Calculated properties

When Li8S3O [#221] (+1.5% biaxial strain parallel to (001)) is calculated with PBEsol+D3(BJ), the elastic strain energy is 2.166 meV per atom and the mean in-plane normal stress in the tension-positive convention is 1.800 GPa.

We ran PET-OMAD-S (machine-learned potential) on SnGeSc4Te8 [#21] (+1% biaxial strain parallel to (001)) and found that its elastic strain energy is 1.587 meV per atom and its mean in-plane normal stress in the tension-positive convention is 0.869 GPa.

When Y3In5N8 [#35] ((001) in-plane biaxial strain of +2.4%, no out-of-plane cell relaxation) is calculated with PET-OMAD-S (machine-learned potential), the elastic strain energy is 18.07 meV per atom and the mean in-plane normal stress in the tension-positive convention is 8.573 GPa.

We ran DFT-PBEsol on Na2PtH4 [#139] (+3% biaxial strain parallel to (100)) and found that its elastic strain energy is 3.506 meV per atom and its mean in-plane normal stress in the tension-positive convention is 1.552 GPa.

When CdInAlO4 [#160] (uniaxial strain ε = -0.5% along [0001]) is calculated with DFT-PBEsol, the elastic strain energy is 0.198 meV per atom and the uniaxial normal stress (compression negative) is -0.963 GPa.

We ran EAM (force field) on CoFe [#38] (-1.2% biaxial strain parallel to (100)) and found that its elastic strain energy is 3.801 meV per atom and its mean in-plane normal stress in the tension-positive convention is -4.613 GPa.

We ran DFT-PBE on In2GaAlO6 [#187] (+1.5% biaxial strain parallel to (11-20)) and found that its elastic strain energy is 4.140 meV per atom and its mean in-plane normal stress in the tension-positive convention is 4.032 GPa.

When trigonal tellurium [#152] (uniaxial strain ε = +1% along [1-100]) is calculated with PBE+D3(BJ), the elastic strain energy is 0.290 meV per atom and the uniaxial normal stress (compression negative) is 0.299 GPa.